Computed values

As on the O site in m-HfO2 (charge 0, spin 1/2, on the O site with 3 Hf at a mean 2.08 Å, about C1 symmetry, nucleus: Hf with 6 O at 2.06 to 2.28 Å and 1 As at 2.50 Å, 2.5 Å from the atom with the most spin) was studied in DD-PBE0 on HSE06 geometries (remark: this charge is never the stable one; the isotropic part lacks core polarization), where its isotropic ¹⁷⁷Hf hyperfine coupling a equals 87.9 MHz and its axial ¹⁷⁷Hf hyperfine coupling b (A∥ = a + 2b) equals 8.31 MHz.